{"compound": "VFe4AlSi2", "space_group": "R-3m, No. 166", "method": "SevenNet-l3i5 (machine-learned potential)", "volume [Å³/atom]": 11.1}
{"compound": "BeCN2", "space_group": "I-4m2, No. 119", "system": "at a pressure of 5 GPa", "method": "mTASK", "computed band gap [eV]": 4.97}